Computed values

When GeSi3O8 (P3221) is calculated with HSE, the formation energy from the elements is -2.61 eV atom⁻¹.